According to DFT (r2SCAN), Cu6 Sn5 in C2/c, #15 (η′-phase structure, axes b < c < a, β = 98°, in shear on (110) along [-110], other stresses relaxed) has a length of the most stretched Cu–Sn bond at 17.5% shear strain of 3.039 Å, a length of the most stretched Cu–Sn bond at 19.2% shear strain of 3.154 Å, a length of the most stretched Cu–Sn bond at 21% shear strain of 3.305 Å and a length of the most stretched Cu–Sn bond at 24.5% shear strain of 3.829 Å.